With DFT (PBEsol), we obtain for Na5Li3O4 (P-43m) (remark: doubtful: the cell and its end members may not have kept one structure) an energy of mixing ΔE_mix (reference states: Li2O and Na2O, both in space group Fm-3m) of 118.2 meV per atom.